DFT results

Crystal; Symmetry; Functional; net spin moment [Bohr magnetons per atom]
Pt2NiCo3; C2/m; PBEsol+SOC; 1.1